At the RPBE level, Hf diffusion along the Ir(111)/Ti-terminated TiN(111) coincidence interface (domain-matched at 16:13 surface unit cells, 13.9° twist, TiN carrying strains of 0.8% and 0.8%) (remark: the same calculation in r2SCAN missed its lab check; an idealized interface) shows an energy of the substitutional Hf above the most stable state of Hf there of 0.00 eV.